PBE gives In₂GaAlO₆ [P6̄m2] (remark: without LO-TO splitting) a top optical phonon of 694 cm⁻¹. LDA gives a 2D sheet of GeSSe (using the SnSSe cell parameters) a computed smallest direct gap of 0.618 eV.